{"compound": "B82-Zr2Al", "method": "rev-vdW-DF2", "bulk modulus [GPa]": 105}
{"compound": "D022 WNi3", "method": "DFT (PBEsol)", "bulk modulus [GPa]": 277}